Within r2SCAN+rVV10, LaK6Sb3 (C2/m, monoclinic) is found to have a calculated density of 3.01 g/cm³, an E_hull (compound itself excluded from the hull) of 22 meV per atom and an energy of cohesion of 2.54 eV/atom.